DFT results

compound & space group & case & theory & result \\
\hline
Al4Si & I4/m, #87 & (110) face, 13.2 Å film & DFT (r2SCAN) & work function 4.23 eV \\
Ti4NiC2 & Cmcm, #63 & Mn_Ni, 1 in 6 & MACE-MPA-0 (machine-learned potential) & substitution energy 0.64 eV \\
Ga2ScAlO6 & R3 & - & DFT (PBEsol) & static permittivity 15.8 \\
Ag3PSe4 & P-43n & Sn substituting for P, 1 in 4 & DFT (PBEsol) & substitution energy -0.43 eV \\
alpha-CTa2 & P-3m1, #164 & (11-20) face, 6.2 Å film & DFT (r2SCAN) & surface energy 3.78 J/m2 \\
Ti2Pt2Pd & P4/mbm, #127 & (100) face, 7.3 Å film & DFT (PBEsol) & calculated band gap 0.00 eV \\
CaAlB3O7 & Cmme & - & DD-r²SCANH & calculated widest gap near the Fermi level 9.113 eV; calculated gap between filled and empty levels 9.113 eV \\
Nb2MoCo & P4/mmm & - & DFT (PBEsol) & lattice constant a 3.158 Å; lattice constant c 6.043 Å; density 9.385 g/cm³; mean distance to the nearest neighbour 2.685 Å; shortest distance between two atoms 2.674 Å \\